Calculated properties

trigonal HfS3TeZr [P3m1], under biaxial strain of +0.5% in the (0001) plane
functional: r2SCAN+rVV10
strain normal to the (0001) plane: -0.328 %

rhombohedral GePTe3 [R-3], under biaxial strain of +1.5% in the (0001) plane
functional: rVV10
strain normal to the (0001) plane: -1.648 %